Simulation summary

formula; space group; case; functional; surface energy [J/m2]
KRh2Pb2 intermetallic; I4/mmm; (001) surface plane, alt. termination; GGA-PBE; 0.4
Ca2PtAu intermetallic; Fm-3m; (111) surface plane; r²SCAN; 0.8
potassium strontium tantalum oxide K2Sr2Ta3O10; I4/mmm; (001) surface plane; r²SCAN; 0.8
potassium lanthanum protactinium arsenide KLa2Pa2As5; R-3m; (0001) surface plane, alt. termination; GGA-PBE; 0.6
fcc ScH3; -; (111) surface plane; r²SCAN+rVV10; 0.2
lanthanum indium nitride La9InN6; Cmmm; (010) surface plane; GGA-PBE; 0.7
La2C2Te; Cmcm; (011) surface plane; r²SCAN+rVV10; 1.1
potassium thorium carbide K2ThC6; C2/c; (10-1) surface plane; r²SCAN+rVV10; 0.0
CaB2C2; I4/mcm; (001) surface plane; r²SCAN+rVV10; 1.6
La2P; Fm-3m; (211) surface; r²SCAN+rVV10; 1.1
alpha-ThSi2; -; (105) surface plane; GGA-PBE; 0.9
BaY2In3 intermetallic; P4/mmm; (001) surface plane; GGA-PBE; 0.6